Relaxed structures from a DFT study of Cu on Si's site at the Si core of the basal 90° Shockley partial in SiC (P63mc)

They can include metastable forms and reference structures, such as a clean host or a free molecule. Learned potentials proposed many of the starting structures, and made any amorphous part.

The defect in the dipole's cell (C448CuSi447, charge +1), relaxed in r2SCAN:
896
Lattice="19.5304 -20.1947 -1.4829 17.7455 20.1947 1.5496 0 0 12.3107" pbc="T T T"
C 7.007 -2.976 -0.083
Si 5.327 -2.252 -0.1
C 19.084 -17.971 -0.021
Si 20.888 -17.347 -0.026
C 20.974 -15.454 -0.004
C 15.676 -15.423 0.004
Si 17.454 -14.801 0.004
Si 22.769 -14.831 0
C 17.494 -12.907 0.021
C 22.809 -12.926 0.024
Si 15.734 -12.271 0.023
Si 21.037 -12.289 0.023
Si 26.386 -12.324 0.045
C 10.428 -10.406 0.028
C 15.735 -10.392 0.038
C 21.05 -10.393 0.039
C 26.396 -10.406 0.049
Si 13.963 -9.772 0.038
Si 19.271 -9.76 0.041
Si 24.617 -9.758 0.046
C 8.647 -7.944 0.006
Si 10.42 -7.35 0.039
C 31.802 -5.324 0.033
Si 6.932 -4.848 -0.032
Si 28.18 -4.617 0.042
C 33.703 -2.805 0.009
C 28.171 -2.663 0.026
Si 31.923 -2.16 0.001
C 13.942 -7.894 0.053
C 19.252 -7.862 0.057
C 24.613 -7.841 0.057
C 29.971 -7.84 0.051
Si 15.698 -7.255 0.06
Si 21.024 -7.233 0.06
Si 26.396 -7.198 0.058
C 10.412 -5.502 0.062
C 15.649 -5.371 0.081
C 20.975 -5.338 0.075
C 26.382 -5.277 0.067
Si 12.14 -4.814 0.083
Si 17.397 -4.726 0.082
Si 22.745 -4.698 0.078
C 12.085 -2.93 0.129
C 17.287 -2.833 0.101
C 22.643 -2.798 0.099
Si 15.488 -2.218 0.116
Si 20.81 -2.19 0.098
Si 26.278 -2.127 0.083
C 15.268 -0.333 0.143
C 20.613 -0.304 0.115
C 25.992 -0.225 0.134
Si 18.791 0.324 0.113
Si 24.091 0.396 0.105
Si 10.32 -2.405 0.156
Si 13.435 0.279 0.192
C 9.898 -0.573 0.452
C 8.308 -0.557 1.101
Si 7.888 -2.389 1.442
C 2.919 -0.318 1.421
Si 4.751 0.292 1.371
C 4.93 2.182 1.434
Si 6.773 2.764 1.44
Si 18.233 -17.332 1.522
C 23.65 -15.475 1.534
C 18.319 -15.441 1.539
Si 14.83 -14.771 1.546
Si 20.104 -14.813 1.539
Si 7.765 -7.344 1.539
C 7.777 -5.489 1.522
C 4.429 -2.873 1.451
Si 2.704 -2.213 1.457
Si 34.649 -2.187 1.54
C 34.844 -0.291 1.51
Si 36.66 0.333 1.514
Si 31.346 0.409 1.491
C 31.549 2.284 1.537
Si 33.338 2.886 1.537
Si 28.182 3.048 1.536
C 6.816 4.672 1.495
Si 10.429 10.425 1.543
C 15.796 12.309 1.533
C 21.097 12.286 1.535
Si 17.58 12.932 1.53
Si 22.869 12.892 1.536
Si 12.238 12.964 1.53
C 17.636 14.826 1.511
C 22.905 14.767 1.513
Si 14.085 15.485 1.511
Si 19.428 15.453 1.505
C 19.541 17.351 1.476
Si 17.796 17.995 1.481
C 25.484 -12.952 1.577
C 14.852 -12.89 1.56
C 20.146 -12.914 1.559
Si 13.09 -12.26 1.562
Si 18.38 -12.281 1.561
Si 23.709 -12.302 1.568
C 13.088 -10.397 1.574
C 18.387 -10.392 1.577
C 23.723 -10.396 1.581
Si 11.313 -9.796 1.57
Si 16.613 -9.761 1.579
Si 21.941 -9.758 1.581
Si 27.289 -9.761 1.591
C 11.303 -7.937 1.579
C 16.59 -7.871 1.596
C 21.93 -7.852 1.596
C 27.294 -7.834 1.595
Si 13.055 -7.291 1.593
Si 18.354 -7.242 1.599
Si 23.709 -7.217 1.598
Si 29.08 -7.195 1.59
C 13.021 -5.419 1.618
C 18.301 -5.353 1.617
C 23.675 -5.312 1.612
C 29.093 -5.266 1.583
Si 9.541 -4.913 1.602
Si 14.755 -4.749 1.624
Si 20.06 -4.715 1.618
Si 25.458 -4.659 1.612
Si 30.918 -4.679 1.572
C 19.948 -2.82 1.634
C 30.982 -2.772 1.552
C 25.391 -2.74 1.634
Si 18.136 -2.202 1.64
Si 23.526 -2.168 1.635
Si 29.183 -2.109 1.559
C 29.474 -0.264 1.559
Si 21.466 0.344 1.646
Si 26.662 0.589 1.638
C 10.512 2.084 1.647
C 15.95 2.201 1.641
C 21.277 2.23 1.623
C 26.449 2.396 1.617
Si 12.308 2.766 1.643
Si 17.712 2.837 1.627
Si 23.007 2.888 1.616
C 12.24 4.668 1.601
C 17.622 4.725 1.601
C 22.934 4.765 1.596
C 28.172 4.892 1.585
Si 8.624 5.281 1.56
Si 14.023 5.328 1.598
Si 19.384 5.367 1.596
Si 24.674 5.438 1.588
Si 29.943 5.467 1.558
C 8.634 7.212 1.554
C 13.994 7.235 1.575
C 19.343 7.258 1.577
C 24.648 7.305 1.576
C 29.953 7.332 1.573
Si 12.204 7.857 1.568
Si 17.56 7.88 1.574
Si 22.872 7.9 1.574
Si 28.18 7.934 1.573
C 12.206 9.77 1.55
C 17.55 9.771 1.556
C 22.857 9.77 1.561
Si 15.775 10.405 1.551
Si 21.088 10.4 1.555
Si 26.397 10.39 1.567
C 9.556 -3.084 1.666
C 14.657 -2.857 1.653
Si 12.871 -2.258 1.677
C 17.941 -0.316 1.652
C 23.326 -0.275 1.659
Si 16.119 0.309 1.671
C 12.584 -0.376 1.758
Si 10.708 0.186 1.891
Si 7.488 0.207 2.749
C 5.612 -0.359 2.881
Si 6.931 -4.848 3.046
C 7.007 -2.976 2.994
Si 5.327 -2.252 2.978
C 32.208 -0.263 3.023
Si 2.059 0.32 2.968
Si 34.02 0.351 3.049
C 7.682 2.103 2.969
C 2.228 2.211 2.99
Si 4.047 2.823 2.982
Si 5.925 5.327 3.035
C 20.283 14.81 3.048
Si 22.065 15.425 3.043
Si 16.769 15.465 3.047
C 16.877 17.365 3.025
C 19.09 -17.97 3.058
Si 20.892 -17.346 3.053
C 20.976 -15.453 3.074
C 15.684 -15.42 3.081
Si 17.46 -14.798 3.082
Si 22.77 -14.831 3.078
C 17.496 -12.906 3.098
C 22.81 -12.925 3.101
Si 15.735 -12.27 3.101
Si 21.038 -12.288 3.101
Si 26.386 -12.324 3.123
C 10.429 -10.403 3.107
C 15.735 -10.392 3.115
C 21.051 -10.392 3.117
C 26.397 -10.406 3.127
Si 13.963 -9.771 3.116
Si 19.272 -9.76 3.119
Si 24.617 -9.757 3.124
C 8.647 -7.944 3.084
C 13.943 -7.894 3.131
C 19.253 -7.862 3.135
C 24.615 -7.839 3.135
C 29.973 -7.841 3.131
Si 10.42 -7.349 3.117
Si 15.698 -7.254 3.137
Si 21.025 -7.232 3.137
Si 26.398 -7.196 3.136
C 10.412 -5.502 3.14
C 26.388 -5.272 3.145
C 31.809 -5.327 3.113
Si 28.188 -4.619 3.126
C 33.722 -2.813 3.087
C 28.19 -2.665 3.116
Si 31.955 -2.161 3.077
Si 29.07 0.574 3.061
C 34.188 2.24 3.071
C 28.984 2.386 3.102
Si 9.545 2.689 3.138
Si 30.773 2.96 3.088
C 9.527 4.622 3.117
C 14.941 4.707 3.142
C 20.286 4.738 3.136
C 25.556 4.838 3.13
C 30.801 4.823 3.098
Si 11.321 5.291 3.13
Si 16.714 5.352 3.136
Si 22.037 5.387 3.132
Si 27.303 5.494 3.112
C 11.31 7.214 3.109
C 16.674 7.25 3.115
C 22 7.27 3.115
C 27.293 7.347 3.115
Si 9.529 7.856 3.094
Si 14.886 7.869 3.111
Si 20.221 7.886 3.113
Si 25.52 7.927 3.114
C 9.536 9.778 3.082
C 14.882 9.769 3.093
C 20.207 9.769 3.096
C 25.509 9.783 3.106
Si 13.104 10.409 3.087
Si 18.437 10.405 3.091
Si 23.736 10.394 3.098
C 13.123 12.323 3.072
C 18.454 12.3 3.072
C 23.737 12.265 3.08
Si 14.916 12.942 3.069
Si 20.231 12.921 3.07
C 14.966 14.841 3.051
C 15.649 -5.371 3.159
C 20.977 -5.338 3.152
Si 12.14 -4.814 3.161
Si 17.397 -4.726 3.159
Si 22.746 -4.696 3.153
C 12.085 -2.93 3.207
C 17.287 -2.833 3.178
C 22.645 -2.796 3.166
Si 10.32 -2.405 3.234
Si 15.488 -2.218 3.193
Si 20.813 -2.191 3.17
Si 26.31 -2.109 3.17
C 15.268 -0.333 3.219
C 20.622 -0.304 3.178
C 26.139 -0.195 3.248
Si 18.795 0.324 3.183
Si 24.138 0.408 3.2
C 13.253 2.17 3.194
C 18.624 2.215 3.166
C 23.895 2.272 3.162
Si 15.027 2.817 3.175
Si 20.372 2.854 3.158
Si 25.591 2.985 3.168
Si 13.435 0.279 3.27
C 9.898 -0.572 3.53
C 8.307 -0.557 4.179
Si 4.749 0.292 4.449
C 4.428 -2.873 4.529
Si 7.887 -2.389 4.52
Si 2.703 -2.213 4.535
C 2.916 -0.318 4.5
C 4.929 2.182 4.512
Si 6.773 2.764 4.518
C 17.987 19.892 4.535
Si 18.239 -17.331 4.603
C 23.65 -15.475 4.613
C 18.322 -15.44 4.617
Si 14.833 -14.767 4.624
Si 20.105 -14.812 4.617
C 14.855 -12.887 4.637
C 20.147 -12.914 4.636
Si 13.092 -12.26 4.64
Si 18.381 -12.281 4.639
Si 23.709 -12.301 4.645
Si 11.314 -9.795 4.648
Si 7.765 -7.343 4.617
C 7.777 -5.489 4.6
C 31.002 -2.774 4.632
Si 34.659 -2.188 4.621
Si 29.221 -2.091 4.623
C 34.862 -0.292 4.594
C 29.666 -0.217 4.552
Si 36.67 0.333 4.595
Si 31.459 0.388 4.587
C 31.584 2.278 4.616
Si 33.362 2.889 4.618
C 6.816 4.672 4.572
C 28.178 4.885 4.641
Si 8.624 5.281 4.638
Si 29.947 5.467 4.642
C 8.634 7.212 4.632
C 29.952 7.332 4.649
Si 12.205 7.857 4.646
C 12.207 9.77 4.628
C 17.55 9.77 4.633
C 22.855 9.772 4.638
Si 10.429 10.424 4.622
Si 15.775 10.405 4.628
Si 21.087 10.401 4.632
Si 26.396 10.391 4.645
C 15.796 12.308 4.61
C 21.097 12.287 4.613
Si 17.581 12.932 4.608
Si 22.868 12.892 4.614
Si 12.24 12.962 4.609
C 17.637 14.825 4.589
C 22.904 14.768 4.591
Si 14.093 15.48 4.59
Si 19.428 15.453 4.582
C 19.543 17.351 4.553
Si 17.798 17.995 4.558
C 25.484 -12.952 4.654
C 13.088 -10.397 4.651
C 18.387 -10.392 4.655
C 23.723 -10.395 4.659
Si 16.613 -9.761 4.657
Si 21.941 -9.758 4.659
Si 27.29 -9.76 4.669
C 11.303 -7.936 4.657
C 16.59 -7.871 4.673
C 21.93 -7.851 4.673
C 27.295 -7.831 4.673
Si 13.055 -7.291 4.671
Si 18.354 -7.241 4.677
Si 23.709 -7.215 4.675
Si 29.082 -7.192 4.671
C 13.021 -5.418 4.696
C 18.301 -5.352 4.694
C 23.674 -5.309 4.687
C 29.097 -5.26 4.665
Si 9.541 -4.913 4.68
Si 14.755 -4.749 4.702
Si 20.06 -4.714 4.694
Si 25.455 -4.652 4.686
Si 30.927 -4.679 4.652
C 9.556 -3.084 4.744
C 14.657 -2.856 4.731
C 19.95 -2.819 4.707
C 25.381 -2.735 4.697
Si 18.137 -2.202 4.715
Si 23.519 -2.163 4.703
C 17.945 -0.316 4.724
C 23.306 -0.275 4.719
Si 16.121 0.309 4.746
Si 21.463 0.345 4.711
C 10.513 2.084 4.725
C 15.95 2.201 4.717
C 21.268 2.23 4.698
C 26.438 2.401 4.712
Si 12.308 2.767 4.721
Si 17.712 2.837 4.703
Si 22.998 2.885 4.702
Si 28.165 3.048 4.658
C 12.24 4.668 4.678
C 17.622 4.725 4.678
C 22.929 4.764 4.673
Si 14.024 5.328 4.676
Si 19.384 5.366 4.673
Si 24.666 5.444 4.666
C 13.994 7.235 4.653
C 19.343 7.258 4.654
C 24.644 7.309 4.653
Si 17.56 7.879 4.651
Si 22.869 7.902 4.652
Si 28.179 7.939 4.651
Si 12.871 -2.258 4.755
C 12.584 -0.376 4.836
Si 26.69 0.571 4.947
Si 10.708 0.186 4.968
Si 7.488 0.207 5.827
C 5.611 -0.359 5.959
Si 28.842 0.57 5.994
C 7.682 2.103 6.046
C 19.086 -17.97 6.142
Si 20.889 -17.347 6.133
Si 6.931 -4.848 6.124
C 7.006 -2.976 6.072
Si 5.326 -2.252 6.056
C 32.25 -0.272 6.123
Si 2.058 0.321 6.05
Si 34.039 0.35 6.14
C 2.228 2.212 6.071
Si 4.047 2.823 6.06
Si 5.925 5.327 6.113
Si 14.917 12.94 6.147
Si 20.23 12.921 6.148
C 14.97 14.838 6.131
C 20.283 14.81 6.126
Si 22.065 15.425 6.121
Si 16.772 15.464 6.125
C 16.884 17.363 6.103
C 20.975 -15.453 6.153
C 15.683 -15.422 6.158
Si 17.458 -14.799 6.159
Si 22.77 -14.831 6.156
C 17.496 -12.906 6.175
C 22.81 -12.925 6.179
Si 15.735 -12.27 6.179
Si 21.038 -12.289 6.179
Si 26.386 -12.323 6.2
C 10.429 -10.404 6.183
C 15.736 -10.392 6.193
C 21.05 -10.392 6.195
C 26.397 -10.405 6.205
Si 13.963 -9.771 6.194
Si 19.272 -9.76 6.197
Si 24.617 -9.756 6.201
C 8.647 -7.944 6.162
C 13.943 -7.894 6.208
C 19.252 -7.862 6.213
C 24.615 -7.836 6.212
C 29.973 -7.841 6.209
Si 10.42 -7.349 6.195
Si 15.698 -7.254 6.215
Si 21.024 -7.232 6.215
Si 26.398 -7.19 6.213
C 10.412 -5.502 6.218
C 15.649 -5.371 6.236
C 20.975 -5.337 6.229
C 26.384 -5.263 6.22
C 31.811 -5.327 6.193
Si 12.14 -4.814 6.239
Si 17.397 -4.725 6.237
Si 22.744 -4.695 6.229
Si 28.181 -4.597 6.196
C 22.641 -2.794 6.24
C 33.73 -2.818 6.167
C 28.173 -2.614 6.171
Si 20.81 -2.188 6.245
Si 31.967 -2.163 6.164
C 18.619 2.215 6.243
C 34.199 2.24 6.153
C 23.872 2.263 6.242
C 29.016 2.415 6.162
Si 9.545 2.689 6.216
Si 20.367 2.853 6.236
Si 25.564 2.992 6.238
Si 30.772 2.959 6.162
C 9.527 4.622 6.195
C 14.941 4.707 6.22
C 20.283 4.737 6.214
C 25.545 4.847 6.206
C 30.812 4.827 6.171
Si 11.321 5.291 6.208
Si 16.714 5.352 6.214
Si 22.034 5.388 6.21
Si 27.299 5.486 6.184
C 11.311 7.214 6.186
C 16.675 7.25 6.193
C 21.998 7.271 6.193
C 27.294 7.341 6.186
Si 9.529 7.856 6.171
Si 14.886 7.869 6.189
Si 20.22 7.887 6.19
Si 25.519 7.925 6.19
C 9.536 9.778 6.16
C 14.883 9.769 6.171
C 20.207 9.769 6.174
C 25.51 9.782 6.184
Si 13.105 10.409 6.165
Si 18.436 10.405 6.169
Si 23.736 10.394 6.175
C 13.125 12.322 6.151
C 18.454 12.301 6.15
C 23.737 12.265 6.158
C 12.086 -2.93 6.284
C 17.288 -2.832 6.255
Si 10.32 -2.405 6.311
Si 15.489 -2.217 6.27
Si 26.237 -2.087 6.255
C 15.27 -0.333 6.296
C 20.617 -0.301 6.251
Si 13.436 0.279 6.347
Si 18.793 0.325 6.258
Si 24.067 0.374 6.301
C 13.253 2.17 6.272
Si 15.027 2.816 6.253
C 25.845 -0.229 6.379
C 9.898 -0.572 6.607
C 8.308 -0.557 7.256
C 29.625 -0.21 7.509
Si 4.75 0.292 7.527
C 4.428 -2.873 7.607
Si 7.888 -2.389 7.598
Si 2.703 -2.213 7.614
C 2.917 -0.318 7.579
Si 31.4 0.384 7.636
C 4.929 2.182 7.59
Si 6.773 2.764 7.595
C 19.542 17.351 7.633
Si 17.797 17.995 7.639
C 17.984 19.892 7.621
Si 18.225 -17.334 7.683
C 23.65 -15.475 7.691
C 18.317 -15.443 7.696
Si 14.826 -14.772 7.699
Si 20.102 -14.814 7.696
C 25.484 -12.952 7.732
C 14.854 -12.889 7.714
C 20.146 -12.915 7.714
Si 13.091 -12.262 7.717
Si 18.379 -12.282 7.717
Si 23.708 -12.301 7.723
C 13.088 -10.398 7.728
C 18.387 -10.393 7.733
C 23.722 -10.395 7.736
Si 11.313 -9.797 7.726
Si 16.613 -9.761 7.735
Si 21.94 -9.759 7.737
Si 27.289 -9.759 7.746
C 11.303 -7.937 7.734
C 27.294 -7.83 7.75
Si 7.765 -7.344 7.694
Si 13.055 -7.291 7.749
Si 29.079 -7.189 7.744
C 7.777 -5.489 7.677
C 29.091 -5.255 7.734
Si 30.919 -4.673 7.729
C 30.988 -2.77 7.706
Si 34.653 -2.187 7.705
Si 29.203 -2.068 7.683
C 34.847 -0.291 7.694
Si 36.662 0.334 7.685
C 31.581 2.274 7.687
Si 33.353 2.885 7.694
Si 28.163 3.043 7.707
C 6.816 4.672 7.65
C 28.176 4.885 7.71
Si 8.624 5.281 7.716
Si 24.662 5.446 7.744
Si 29.947 5.465 7.713
C 8.634 7.212 7.71
C 13.994 7.235 7.731
C 19.343 7.258 7.732
C 24.643 7.311 7.731
C 29.952 7.331 7.725
Si 12.205 7.857 7.723
Si 17.56 7.879 7.729
Si 22.868 7.903 7.73
Si 28.179 7.936 7.726
C 12.207 9.77 7.706
C 17.55 9.77 7.711
C 22.855 9.772 7.716
Si 10.43 10.425 7.699
Si 15.775 10.405 7.707
Si 21.087 10.401 7.71
Si 26.396 10.39 7.722
C 15.797 12.308 7.69
C 21.096 12.287 7.691
Si 17.581 12.932 7.687
Si 22.868 12.892 7.691
Si 12.241 12.963 7.689
C 17.637 14.825 7.668
C 22.904 14.768 7.669
Si 14.096 15.478 7.669
Si 19.428 15.454 7.661
C 16.59 -7.871 7.751
C 21.928 -7.853 7.751
Si 18.354 -7.241 7.754
Si 23.706 -7.218 7.753
C 13.022 -5.419 7.773
C 18.301 -5.352 7.772
C 23.666 -5.315 7.765
Si 9.541 -4.913 7.758
Si 14.756 -4.749 7.78
Si 20.06 -4.713 7.772
Si 25.446 -4.66 7.766
C 9.556 -3.084 7.822
C 14.658 -2.856 7.808
C 19.95 -2.817 7.786
C 25.354 -2.755 7.784
Si 12.871 -2.258 7.832
Si 18.138 -2.2 7.793
Si 23.497 -2.162 7.789
C 17.944 -0.315 7.803
C 23.234 -0.28 7.823
Si 16.121 0.31 7.824
Si 21.434 0.341 7.804
C 10.513 2.084 7.803
C 15.95 2.201 7.796
C 21.258 2.23 7.78
C 26.424 2.406 7.763
Si 12.309 2.766 7.799
Si 17.711 2.837 7.782
Si 22.989 2.884 7.775
C 12.24 4.668 7.756
C 17.622 4.725 7.757
C 22.925 4.766 7.752
Si 14.024 5.328 7.753
Si 19.384 5.366 7.751
C 12.585 -0.376 7.913
Si 26.624 0.558 7.94
Si 10.708 0.186 8.046
Si 7.489 0.207 8.905
C 5.613 -0.36 9.036
Si 28.798 0.55 8.958
C 7.007 -2.976 9.15
Si 5.327 -2.252 9.133
Si 2.058 0.32 9.129
C 7.682 2.103 9.124
C 2.227 2.211 9.149
Si 4.047 2.823 9.138
C 19.082 -17.972 9.217
Si 20.887 -17.348 9.21
C 20.973 -15.454 9.23
C 15.673 -15.425 9.237
Si 17.451 -14.802 9.237
Si 22.769 -14.831 9.233
C 8.647 -7.945 9.239
Si 6.931 -4.848 9.202
C 33.709 -2.808 9.245
C 28.146 -2.646 9.232
Si 31.933 -2.153 9.246
C 32.15 -0.258 9.222
Si 33.982 0.352 9.23
C 34.178 2.24 9.236
C 28.997 2.394 9.214
Si 30.751 2.951 9.225
C 30.805 4.823 9.244
Si 5.925 5.327 9.191
Si 9.529 7.856 9.249
C 9.535 9.778 9.238
C 14.882 9.769 9.249
Si 13.104 10.409 9.244
Si 18.437 10.405 9.247
C 13.124 12.322 9.23
C 18.454 12.301 9.229
C 23.737 12.265 9.235
Si 14.917 12.941 9.227
Si 20.231 12.921 9.226
C 14.968 14.839 9.212
C 20.283 14.81 9.205
Si 22.065 15.425 9.199
Si 16.771 15.465 9.205
C 16.88 17.364 9.184
C 17.494 -12.908 9.253
C 22.809 -12.926 9.257
Si 15.734 -12.271 9.256
Si 21.037 -12.29 9.256
Si 26.386 -12.324 9.278
C 10.428 -10.407 9.261
C 15.735 -10.392 9.27
C 21.05 -10.393 9.272
C 26.396 -10.406 9.282
Si 13.963 -9.772 9.271
Si 19.271 -9.76 9.275
Si 24.616 -9.758 9.279
C 13.943 -7.894 9.286
C 19.251 -7.863 9.29
C 24.612 -7.84 9.289
C 29.971 -7.838 9.284
Si 10.42 -7.35 9.272
Si 15.698 -7.254 9.293
Si 21.023 -7.233 9.292
Si 26.395 -7.196 9.291
C 10.412 -5.502 9.295
C 15.649 -5.371 9.314
C 20.973 -5.339 9.308
C 26.377 -5.277 9.297
C 31.803 -5.323 9.271
Si 12.14 -4.814 9.316
Si 17.398 -4.725 9.315
Si 22.742 -4.699 9.31
Si 28.17 -4.605 9.266
C 17.289 -2.832 9.333
C 22.634 -2.8 9.329
Si 15.489 -2.217 9.348
Si 20.805 -2.188 9.329
Si 26.234 -2.105 9.32
C 20.598 -0.303 9.344
Si 18.786 0.324 9.344
C 13.253 2.17 9.35
C 18.617 2.215 9.325
C 23.874 2.265 9.316
Si 9.545 2.689 9.294
Si 15.027 2.816 9.331
Si 20.365 2.854 9.316
Si 25.57 2.99 9.29
C 9.527 4.622 9.273
C 14.941 4.707 9.298
C 20.283 4.738 9.294
C 25.547 4.845 9.281
Si 11.321 5.291 9.286
Si 16.714 5.352 9.292
Si 22.034 5.388 9.288
Si 27.302 5.486 9.256
C 11.31 7.214 9.264
C 16.674 7.25 9.271
C 21.999 7.272 9.272
C 27.293 7.342 9.261
Si 14.886 7.869 9.267
Si 20.221 7.887 9.269
Si 25.52 7.925 9.267
C 20.207 9.769 9.252
C 25.509 9.782 9.262
Si 23.736 10.393 9.253
C 12.086 -2.93 9.362
Si 10.32 -2.405 9.389
C 15.271 -0.332 9.374
C 25.847 -0.232 9.43
Si 13.436 0.279 9.425
Si 24.051 0.377 9.366
C 9.899 -0.573 9.685
C 8.308 -0.557 10.334
C 29.378 -0.246 10.542
Si 4.751 0.292 10.604
C 4.429 -2.873 10.684
Si 7.888 -2.389 10.675
Si 2.704 -2.213 10.691
C 2.919 -0.318 10.656
Si 31.252 0.412 10.738
C 4.93 2.182 10.668
Si 6.773 2.764 10.673
C 6.816 4.672 10.728
C 17.637 14.826 10.746
C 22.904 14.767 10.747
Si 14.087 15.484 10.746
Si 19.428 15.454 10.739
C 19.542 17.351 10.711
Si 17.796 17.995 10.717
C 17.984 19.891 10.701
Si 18.222 -17.335 10.757
C 23.65 -15.475 10.768
C 18.314 -15.443 10.772
Si 14.824 -14.767 10.777
Si 20.1 -14.815 10.773
C 25.484 -12.952 10.809
C 14.855 -12.886 10.793
C 20.145 -12.915 10.792
Si 13.09 -12.263 10.794
Si 18.378 -12.283 10.794
Si 23.708 -12.302 10.8
C 13.087 -10.398 10.806
C 18.387 -10.393 10.81
C 23.722 -10.396 10.814
Si 11.313 -9.798 10.803
Si 16.613 -9.761 10.812
Si 21.94 -9.759 10.814
Si 27.289 -9.761 10.824
C 11.302 -7.938 10.812
C 16.59 -7.872 10.829
C 21.928 -7.854 10.829
C 27.293 -7.833 10.827
Si 7.765 -7.344 10.772
Si 13.055 -7.292 10.827
Si 18.354 -7.242 10.832
Si 23.706 -7.219 10.831
Si 29.077 -7.191 10.821
C 7.778 -5.49 10.755
C 18.301 -5.353 10.85
C 23.668 -5.316 10.844
C 29.084 -5.259 10.809
Si 9.541 -4.913 10.835
Si 25.449 -4.666 10.844
Si 30.908 -4.668 10.804
C 30.959 -2.76 10.784
Si 34.644 -2.186 10.778
Si 29.146 -2.079 10.754
C 34.833 -0.291 10.762
Si 36.654 0.333 10.758
C 31.536 2.283 10.773
C 26.444 2.388 10.819
Si 22.996 2.888 10.848
Si 33.324 2.881 10.773
Si 28.186 3.022 10.792
C 12.24 4.668 10.834
C 17.622 4.725 10.835
C 22.93 4.766 10.83
C 28.173 4.881 10.775
Si 8.624 5.281 10.793
Si 14.024 5.328 10.831
Si 19.384 5.367 10.83
Si 24.67 5.442 10.82
Si 29.943 5.461 10.788
C 8.634 7.212 10.787
C 13.994 7.235 10.809
C 19.343 7.258 10.811
C 24.646 7.308 10.81
C 29.953 7.33 10.802
Si 12.204 7.857 10.801
Si 17.56 7.879 10.807
Si 22.871 7.901 10.808
Si 28.18 7.932 10.803
C 12.206 9.77 10.784
C 17.55 9.77 10.789
C 22.856 9.771 10.794
Si 10.429 10.426 10.776
Si 15.775 10.405 10.785
Si 21.087 10.401 10.788
Si 26.397 10.389 10.8
C 15.797 12.308 10.768
C 21.097 12.286 10.768
Si 17.581 12.932 10.764
Si 22.869 12.892 10.769
Si 12.238 12.966 10.766
C 13.021 -5.419 10.851
Si 14.755 -4.749 10.857
Si 20.06 -4.715 10.851
C 9.556 -3.084 10.899
C 14.658 -2.856 10.886
C 19.949 -2.819 10.869
C 25.366 -2.757 10.866
Si 12.871 -2.258 10.91
Si 18.136 -2.201 10.874
Si 23.504 -2.167 10.869
C 17.941 -0.315 10.887
C 23.251 -0.281 10.903
Si 16.119 0.309 10.905
Si 21.437 0.341 10.884
Si 26.651 0.565 10.902
C 10.513 2.084 10.88
C 15.949 2.201 10.875
C 21.266 2.23 10.859
Si 12.308 2.766 10.876
Si 17.711 2.837 10.861
C 12.585 -0.376 10.991
Si 10.708 0.186 11.123
Si 7.489 0.207 11.982
C 5.613 -0.36 12.114
Si 2.059 0.32 12.203
Cu 28.695 0.541 12.22
C 7.682 2.103 12.202
C 2.228 2.211 12.225
Si 4.047 2.823 12.215
C 32.124 -0.263 12.267
Si 33.974 0.353 12.29
C 34.171 2.238 12.307
C 28.962 2.496 12.33
Si 30.712 2.962 12.313
C 30.807 4.836 12.329
Si 5.925 5.326 12.268
Si 27.316 5.475 12.335
C 11.31 7.214 12.342
C 16.674 7.25 12.349
C 22 7.271 12.349
C 27.298 7.334 12.343
Si 9.529 7.856 12.326
Si 14.886 7.869 12.345
Si 20.221 7.887 12.346
Si 25.524 7.921 12.346
C 9.535 9.778 12.315
C 14.882 9.769 12.326
C 20.207 9.769 12.33
C 25.511 9.78 12.339
Si 13.104 10.409 12.32
Si 18.437 10.405 12.325
Si 23.737 10.392 12.331
C 13.124 12.323 12.306
C 18.455 12.3 12.306
C 23.738 12.264 12.313
Si 14.915 12.943 12.303
Si 20.231 12.921 12.303
C 14.965 14.842 12.287
C 20.284 14.81 12.282
Si 22.065 15.425 12.277
Si 16.768 15.466 12.281
C 16.874 17.366 12.26
C 13.252 2.17 12.428
C 18.622 2.215 12.403
C 23.896 2.269 12.389
Si 9.545 2.689 12.371
Si 15.027 2.817 12.409
Si 20.37 2.854 12.394
Si 25.597 2.983 12.368
C 9.527 4.622 12.35
C 14.941 4.707 12.376
C 20.285 4.738 12.372
C 25.56 4.834 12.358
Si 11.321 5.291 12.363
Si 16.714 5.352 12.37
Si 22.036 5.388 12.366
C 17.986 19.891 13.771
